{"formula": "B-type Sc2O3", "case": "substitutional C impurity at the O site, under growth conditions most conducive to the defect, on the 2a site at (0, 0, 0)", "xc": "r2SCAN with HSE06 band edges", "remark": "further charges may be stable", "ΔEf(q = -2) with the Fermi energy at the VBM [eV]": 9.18}
{"formula": "SrS2 (100)", "sg": "I4/mcm, no. 140", "case": "terminated by a half-occupied layer of Sr over S, from the bulk band edges", "xc": "HSE06 hybrid DFT", "ionization potential [eV]": 4.16}
{"formula": "monoclinic perovskite LaVO3", "xc": "r2SCAN+U", "enthalpy of formation [eV atom⁻¹]": -3.27}
{"formula": "CaPtIn (001)", "sg": "Pnma, no. 62", "case": "terminated by Ca over Pt", "xc": "r2SCAN meta-GGA", "E_vac − EF [eV]": 3.04}
{"formula": "Sr2Ge3O8", "sg": "C2/m", "case": "Li on Sr's site, in the growth that favours it most", "xc": "r2SCAN with HSE06 band edges", "ΔEf(q = +2) with the Fermi energy at the VBM [eV]": 0.24, "ΔEf(q = 0) with the Fermi energy at the VBM [eV]": 1.58, "ΔEf(q = -1) with the Fermi energy at the VBM [eV]": 2.77}
{"formula": "NdSBr (100)", "sg": "P21/c, no. 14", "case": "terminated by Br over Nd", "xc": "r2SCAN+rVV10", "remark": "4f levels left out", "filled surface-state level above Ev [eV]": 0.10, "isotropic surface stress f (tensile positive) [N/m]": 0.3}
{"formula": "Ta2NbW3Mo6 (011)", "sg": "Immm, no. 71", "case": "terminated by a half-occupied layer of Nb over Mo", "xc": "r2SCAN meta-GGA", "surface energy [J m-2]": 3.51}
{"formula": "BaSrAg2Se2F2", "sg": "P4mm", "case": "(100) surface, ending in BaAgSeF over SrAgSeF, from the bulk band edges", "xc": "HSE06 hybrid DFT", "ionization potential [eV]": 4.24}
{"formula": "(Sc0.875Gd0.125)2O3", "sg": "Ia-3, no. 206", "case": "random alloy", "xc": "r2SCAN meta-GGA", "atomic volume [Å³ per atom]": 12.3}
{"formula": "SrSn2Se3 (101)", "sg": "Immm, no. 71", "case": "terminated by SnSe over SrSe, from the bulk band edges", "xc": "HSE06 hybrid DFT", "ionization potential [eV]": 4.21}
{"formula": "AgAlTeS", "sg": "Cc", "case": "(010) surface, ending in Ag over Te, from the bulk band edges", "xc": "r2SCAN+rVV10", "ionization potential [eV]": 5.69}
{"formula": "BaLaMgRuO6 (100)", "sg": "I-4, no. 82", "case": "terminated by a half-occupied layer of O over a half-occupied layer of O and BaLaMgRuO2, from the bulk band edges", "xc": "HSE06 hybrid DFT", "ionization potential [eV]": 6.56}
{"formula": "RbBSe3", "sg": "P21/c, no. 14", "case": "substitutional F impurity at the Se site, on the 4e position, fractional coordinates 0.04, 0.69, 0.86", "xc": "r2SCAN+rVV10 with HSE06 band edges", "(0/+1) charge transition level above the VBM [eV]": 0.91, "donor ionization energy (0/+1) [eV]": 1.59, "acceptor ionization energy (−1/0) [eV]": 0.92, "(−1/0) charge transition level below the CBM [eV]": 1.58}
{"formula": "Ru (0001)", "sg": "P63/mmc, no. 194", "case": "terminated by Ru over Ru", "xc": "r2SCAN meta-GGA", "avg. surface energy γs [J m-2]": 2.54, "average isotropic surface stress (positive = tensile) [N/m]": 3.0}
{"formula": "Dy3CoAlS7", "sg": "P63", "case": "(10-10) surface, ending in half a plane of Co over S, S, S, Dy, Dy, S, AlS, Dy, S, S, S, S, Dy, AlS, S, Dy, Dy, S, S, S and 2 Co", "xc": "r2SCAN meta-GGA", "Δz of surface Co (positive away from the slab center) [Å]": -0.67}
{"formula": "ZrVAl (011)", "sg": "Imma, no. 74", "case": "terminated by Zr over Al", "xc": "r2SCAN meta-GGA", "E_vac − EF [eV]": 3.90}
{"formula": "Cd3ZnS4", "sg": "P-43m", "case": "N on S's site", "xc": "r2SCAN with HSE06 band edges", "number of unpaired spins in charge state +3": 2, "number of unpaired spins in charge state +2": 1, "number of unpaired spins in charge state +1": 0.00, "number of unpaired spins in charge state 0": 1, "number of unpaired spins in charge state -1": 0.00}
{"formula": "SrMn4O8", "sg": "C2/m", "case": "neutral Mn vacancy, site 4i at 0.26 0 0.52, Mn-rich", "xc": "r2SCAN+U", "formation energy [eV]": 5.67}
{"formula": "BaAgScS3", "sg": "Pnma, no. 62", "case": "S vacancy, 4c (0.11, 0.25, 0.86)", "xc": "r2SCAN with HSE06 band edges", "remark": "further charges may be stable", "(0/+2) charge transition level above the VBM [eV]": 0.46, "(0/+2) charge transition level below the CBM [eV]": 1.43}
{"formula": "Mg2In2Se5", "sg": "P-3m1, no. 164", "case": "In-on-Mg antisite", "xc": "HSE06 hybrid DFT", "(0/+1) charge transition level above the VBM [eV]": 1.43, "donor ionization energy (0/+1) [eV]": 0.01}
{"formula": "Bi6ZnO8(SO4)2 (20-1)", "sg": "C2, no. 5", "case": "terminated by Bi over O and, on the other side, terminated by Bi over Bi and O", "xc": "r2SCAN meta-GGA", "avg. surface energy γs [J m-2]": 0.70, "lowest empty surface level below the bottom of the conduction band [eV]": 0.23, "average isotropic surface stress (positive = tensile) [N/m]": -0.3}
{"formula": "alpha-quartz SiO2", "sg": "P3221", "case": "Mg on Si's site next to interstitial Cu", "xc": "HSE06 hybrid DFT", "remark": "Mg_Si–Cu_i(+1) can rearrange into a lower defect; Mg_Si–Cu_i can rearrange into a lower defect", "(+1/+2) charge transition level above the VBM [eV]": 0.37, "(+1/+2) charge transition level below the CBM [eV]": 7.41}
{"formula": "1T-ZrSe2", "sg": "P-3m1, no. 164", "case": "substitutional Hf impurity at the Zr site, under the most favorable growth conditions for the defect", "xc": "r2SCAN+rVV10 with HSE06 band edges", "formation energy (EF = Eg/2) [eV]": -0.01}
{"formula": "Ga8SbAs7", "sg": "F-43m, no. 216", "case": "As-on-Ga antisite, on the 16e position, fractional coordinates 0.13, 0.13, 0.13", "xc": "r2SCAN with HSE06 band edges", "remark": "further charges may be stable", "zero-phonon line (ZPL) for hole capture at q = 0 [eV]": 0.56, "Franck–Condon shift for hole capture at charge 0 [eV]": 0.12, "mean phonon energy Eph for capture of a hole by the 0 charge state [meV]": 23, "S (Huang–Rhys, lower bound) for h⁺ capture at q = 0": 5.4, "classical barrier for nonradiative hole capture in charge state 0 [eV]": 0.39, "PL band maximum ħω_max for radiative capture of a VBM hole in charge state 0 [eV]": 0.44}